β-Al2TiO5 in Cmcm by DFT-r2SCAN -> shear elastic modulus 104.7 GPa, modulus of elasticity in tension 268 GPa [experimental value: Young's modulus = 18 GPa (300 to 1260 K, mean over range, likely microcracked ceramic)]
gadolinium nickel borocarbide in I4/mmm, no. 139 by DFT-r2SCAN -> shear elastic modulus 80.1 GPa, modulus of elasticity in tension 211 GPa